Calculated properties

1. bare rutile SnO2(110), ordered monolayer of the thiol C18H38S (R-SH → RS* + H*, R = octadecyl, H* on a surface anion): BEEF-vdW on rev-vdW-DF2 geometries (remark: not checked against measurements; sensitive to the slab's thickness; a small difference, which magnifies errors) reaction energy per added molecule (on going from 2.33 to 3.11 per nm², negative if favourable) -1.7 eV
2. ZnInGaO4 [R3m], Ti on In's site, ordered model, charge +1: HSE06 hybrid DFT (remark: its small supercell probably lowers the symmetry) distance from Ti to O (the 3 nearest O) 1.96 Å, stretching force constant between Ti and O (the 3 nearest O) 3.7 eV/Å², distance from Ti to O (the 4th to 5th nearest O) 2.06 Å, stretching force constant between Ti and O (the 4th to 5th nearest O) 0.4 eV/Å², distance from Ti to O (the 6th nearest O) 2.08 Å, stretching force constant between Ti and O (the 6th nearest O) -0.1 eV/Å²
3. reaction Al(CH3CH(CH2)CH3)2(hfac)* → Al(CH3CH(CH2)CH3)2* + hfac* on Al-terminated θ-CuAl2(001), hfac: hexafluoroacetylacetonate: r2SCAN+rVV10//rev-vdW-DF2 (remark: the same calculation in rev-vdW-DF2 missed its lab check; DFT didn't follow the whole path) activation barrier from the adsorbed reactant 0.94 eV, energy of the transition state relative to the gas-phase reactant -1.82 eV
4. diamond cubic elemental silicon [Fd3̄m], interstitial H paired with a substitutional C atom (Hᵢ–C_Si), ground-state structure at each charge state q: DD-r2SCAN relaxation volume (charge +1, Fermi level at the valence band top) -9.9 Å³, relaxation volume (charge +1, Fermi level at the conduction band bottom) -12.6 Å³, slope of the formation energy with tensile biaxial strain in the (001) plane (charge +1, Fermi level at the valence band top) 78 meV/%, slope of the formation energy with tensile strain under uniaxial stress along [110] (charge +1, Fermi level at the valence band top, minimum over orientations) -5 meV/%, slope of the formation energy with tensile strain under uniaxial stress along [110] (charge +1, Fermi level at the valence band top, maximum over orientations) 77 meV/%
5. pair of neutral O and P atoms in vacuum, lowest-lying state found, central collision (b = 0), energy in the centre-of-mass frame: scalar-relativistic r2SCAN (remark: not checked against measurements) distance of closest approach (at 1000 eV) 0.3243 Å, distance of closest approach (at 3000 eV) 0.1939 Å
6. a 3-atom Cu cluster on monolayer 1T-PtSe2, lowest form found, unreacted with the surface: DFT (PBEsol) (remark: the same calculation in r2SCAN+rVV10 missed its lab check; rests on an intact structure that is metastable against reacting with the surface) binding energy per atom against isolated adatoms (positive if bound) 0.27 eV, energy to detach one atom as an isolated adatom 0.54 eV, energy per atom relative to the bulk metal 1.64 eV, binding energy per atom against free atoms (positive if bound) 2.43 eV
7. gaseous NFCl2, name: dichlorofluoroamine: PBE0-D3(BJ)//ωB97X-D3(BJ) (remark: not checked against measurements; not a one-electron transition, so may not be a spectrum's first strong band) anion vertical detachment energy (the anion is in loosely held pieces) 3.66 eV
8. P substituting for Ru at the coincidence interface of RuAl(110) with Si-terminated 3C-SiC(111), one solute atom per 1.64 nm², matched at 13:20 surface cells, rotated by 16.1°, SiC strained by 0.8% and -1.3%: r2SCAN meta-GGA (remark: not checked against measurements; an idealized interface, with no sites tried inside the SiC; the host has moments that may be an artifact) free-surface segregation energy from a substitutional site in bulk RuAl (negative if bound) (solute on the RuAl fracture surface) -2.12 eV
9. ruthenium interstitial in amorphous Zn₂SiO₄, charge state +2, E_F at midgap, averaged over the lowest-energy site of each cell: r2SCAN meta-GGA (remark: not checked against measurements; a learned potential made the glass) solution energy (against bulk Ru) 2.13 eV, solution energy (against a free Ru atom) -4.15 eV
10. V_O defect in amorphous Ga-Zn oxide, Ga/Zn = 1/1: r2SCAN meta-GGA (remark: a learned potential made the glass; not checked against measurements; the RPA puts such levels lower in energy) standard deviation over sites of the transition level (+2/0) 0.41 eV, standard deviation over sites of the transition level (+2/0, after any downhill hop at each charge) 0.33 eV, standard deviation over sites of the transition level (+2/0, with both charges kept at one site) 0.34 eV
11. dissociation of adsorbed CH₂NH into adsorbed CH₂N and H on Ni(111): r2SCAN+rVV10//rev-vdW-DF2 (remark: the same calculation in rev-vdW-DF2 missed its lab check) activation barrier from the adsorbed reactant 0.78 eV, energy of the transition state relative to the gas-phase reactant -0.84 eV
12. electron-attachment-induced cleavage of vapor-phase BH(OH)₂ into neutral B(OH)₂ and the atomic hydrogen anion: CCSD(T)//ωB97X-D3(BJ) (remark: not checked against measurements) thermochemical threshold energy at 0 K 3.80 eV
13. Ga in place of one Co atom 0.1 Å below the Co/Si-terminated CoSi(100) surface: r2SCAN+rVV10 on rescaled rev-vdW-DF2 geometries (remark: the same calculation in rev-vdW-DF2 missed its lab check on pure metals; the slab may have a lower magnetic state) segregation energy (from the like site 4.3 Å deep, negative if this site is favored) -2.22 eV
14. monoclinic zirconium(IV) oxide [P2₁/c], Te atom occupying an O lattice site (Te_O), O site with 4 Zr ligands, mean bond length 2.21 Å, net spin moment 0 μB when the charge is +4 and 1 μB when it is +3: DD-r2SCAN (remark: it has rearranged away from the named sites; one charge is never the lowest (negative U); an unsure charge correction; such barriers missed their lab check, and real ones can be far lower) Marcus capture barrier (electron capture at charge +4) 0.23 eV
15. PF3 adsorbed on Ru(0001): rev-vdW-DF2 zero-point energy change on adsorption 0.05 eV, net Bader charge on the adsorbate -0.08 e, work function change on adsorption (one adsorbate per 1.02 nm²) 0.17 eV, highest harmonic wavenumber of the adsorbate 802 cm-1
16. aqueous conversion of [CrO(O2)2(OH)]⁻ (roughly pentagonal pyramidal, singlet, ligand bound by 4 O) to [CrO2(HO2)(O2)]⁻ (trigonal bipyramidal, singlet, ligand bound by 3 O, protonated at O), balanced by liquid water; ligand, in any protonation state: peroxide: ωB97M-V/SMD//B3LYP-D4 with no outer waters (remark: not checked against measurements) standard Gibbs energy change at 25 °C 2.9 kJ/mol
17. dissociation of adsorbed NH₂NH into adsorbed NHNH and H on Rh(211): harmonic transition-state theory on optB88-vdW//rev-vdW-DF2 (remark: the same calculation in rev-vdW-DF2 missed its lab check on barriers) log10 of the forward rate constant in s⁻¹ (200 °C) 4.5, log10 of the forward rate constant in s⁻¹ (300 °C) 6.1, log10 of the forward rate constant in s⁻¹ (400 °C) 7.2, log10 of the backward rate constant in s⁻¹ (300 °C, per site at unit coverages) 3.1
18. the gas-phase dissociative electron attachment e⁻ + BCl3(NCMe) → BCl3⁻ + MeCN, NCMe: acetonitrile: B2GP-PLYP-D3(BJ)//ωB97X-D3(BJ) (remark: not checked against measurements) thermochemical threshold energy at 0 K -0.14 eV
19. amorphous WO₃ (a proxy for native W oxide) versus amorphous SiO₂ at OH surface densities of 4.1 and 4.1 nm⁻² respectively, initial uptake of MoCl5 with no inhibitor, precursor partial pressure 10 Pa: transition-state theory on HSE06-D3(BJ)//r2SCAN+rVV10 (no better than guessing on published processes) (remark: r2SCAN+rVV10 missed its lab check on sticking probabilities; first steps on ideal surfaces, not a film's selectivity; one patch of a glass that a learned potential made; the limits are for a further step that takes 1 s or no time; the slab has a lower form; this approach missed its lab check on selectivity; uptake on SiO2 may be too low; uptake on oxidised W may be too low) lower limit of log10 of the uptake rate on oxidised W over that on SiO2 (250 °C) -2.7, lower limit of log10 of the uptake rate on oxidised W over that on SiO2 (400 °C) -2.0, lower limit of log10 of the uptake rate on oxidised W over that on SiO2 (550 °C) -1.6, upper limit of log10 of the uptake rate on oxidised W over that on SiO2 (250 °C) 0.3, upper limit of log10 of the uptake rate on oxidised W over that on SiO2 (400 °C) 1.1, upper limit of log10 of the uptake rate on oxidised W over that on SiO2 (550 °C) 1.6
20. gaseous W(CO)4(NCMe)⁻, doublet, anion of: (acetonitrile)tetracarbonyltungsten: ωB97X-D3(BJ) zero-point energy 2.151 eV
21. reaction Ru(tmm)(CO)2* → Ru(CO)2* + tmm* on Al-terminated RuAl(100), tmm: trimethylenemethane: harmonic transition-state theory on RPBE//rev-vdW-DF2 (remark: a bond is so stretched that an adsorbate may be little more than its pieces) log10 of the forward rate constant in s⁻¹ (200 °C) 10.4, log10 of the forward rate constant in s⁻¹ (300 °C) 10.9, log10 of the forward rate constant in s⁻¹ (400 °C) 11.3
22. NH₂/NH-terminated amorphous Si₃N₄ (4.3 NH₂/nm², 4.3 NH/nm²), RuO4 adsorbed on a full inhibitor layer of 1,2,4-triazole (bound by triazole + NH2* → C2H2N3* + NH3; 3.4 per nm²), less one molecule per cell,, 1.16 nm² supercell: r2SCAN+rVV10 (remark: one patch of a glass that a learned potential made; the slab has a lower form) shortest distance from the molecule's O to the surface's H 2.11 Å, height of the precursor's Ru above the undisturbed layer's top heavy atom -0.7 Å, net Bader charge of the adsorbed molecule -0.15 e
23. bare Cu(111), ordered monolayer of the carboxylic acid C5H10O2 (R-COOH → RCOO* + ½ H2, R = butyl), 5.21 molecules per nm², 2 per cell: BEEF-vdW on rev-vdW-DF2 geometries (remark: this kind of calculation missed its lab check; such changes were mostly too negative) change in work function on coating -0.87 eV
24. interstitial F in the Al(111) subsurface, 2.0 × 10¹⁴ F atoms/cm², most stable position down to a depth of 2.15 Å: RPBE on rescaled rev-vdW-DF2 geometries (remark: the same calculation in rev-vdW-DF2 missed its lab check on pure metals) absorption energy (F taken from gaseous HF minus ½ H2, negative if exothermic) 0.59 eV
25. Zn_Hf defect near the interface between amorphous HfO₂ and the amorphous In₃GaZn₂O₈ beneath it, within a-HfO₂, 5.8 Å beyond interface 2, first shell of 6 O: HSE06 hybrid DFT (remark: one site in one model) net spin moment (charge state -2) 0.00 μB, length of the Zn atom's shortest bond, to O (charge state -2) 1.965 Å, intrinsic atomic orbital (IAO) charge of the Zn atom (charge state -2) 1.53 e
26. N(CH₃)₃ on the (110) surface of tungsten: rev-vdW-DF2 (remark: this method missed its lab check on binding energies) harmonic free energy of adsorption at 10 Pa (200 °C) 0.06 eV, harmonic free energy of adsorption at 10 Pa (300 °C) 0.31 eV, harmonic free energy of adsorption at 10 Pa (400 °C) 0.56 eV
27. α-aluminum(III) oxide, Pd atom occupying an Al lattice site (Pd_Al), spin magnetic moments of 2 and 1 μB in charge states -1 and -2, respectively: HISS (remark: such values missed their lab check) vertical emission energy if radiative (electron capture at charge -1) 1.50 eV, vertical photoionization energy (electron release from charge -2) 4.70 eV, vertical emission energy if radiative (hole capture at charge -2) 4.74 eV, vertical photoionization energy (hole release from charge -1) 7.94 eV
28. α-quartz SiO2 [P3221], N on O's site next to interstitial Li, charge +1, C1 symmetry, local vibrational mode: the only one, in a phonon gap: PBEsol at r2SCAN's lattice (remark: its lab check passed, but had no case like this) harmonic wavenumber 980 cm-1
29. the reaction AlFI* → AlF* + I* on Al/Rh-terminated RhAl(110): RPBE//rev-vdW-DF2 (remark: a pose with a barely broken bond is lower; DFT didn't follow the whole path) activation barrier from the adsorbed reactant 0.02 eV
30. clean Cu₂O(111), ordered monolayer of the amine C6H7N (R-NH2 → RNH2*, R = phenyl), 4.84 × 10¹⁴ molecules/cm², 3 per cell: BEEF-vdW on rev-vdW-DF2 geometries (remark: not checked against measurements; a non-stoichiometric surface may be more stable; not every molecule is bonded to the surface; includes a rearrangement of the surface) reaction energy per molecule (from the uncoated surface and the gas, negative if favourable) -0.97 eV
31. free-standing Hf₀.₅Zr₀.₅O₂ slab (parent phase: polar orthorhombic Pca21, orientation: (101), cation layers: 8), polarization along the c axis, alternating Hf/Zr layers, coverage of 5 H₂O per 37 Å² on each surface: one-shot HSE06 on r2SCAN+rVV10 orbitals and geometries (remark: not checked against measurements; some molecules are loosely bound and turn easily; sensitive to the arrangement of H; the k-mesh can miss a band edge) ionisation energy (polarization's positive face) 4.70 eV, ionisation energy (polarization's negative face) 8.43 eV, electron affinity (polarization's positive face) 0.61 eV, electron affinity (polarization's negative face) 4.33 eV, calculated band gap (counting any surface states) 4.09 eV
32. sphalerite-type cadmium(II) telluride: r2SCAN meta-GGA distance from Cd to Te (the 4 nearest Te) 2.84 Å, stretching force constant between Cd and Te (the 4 nearest Te) 3.1 eV/Å²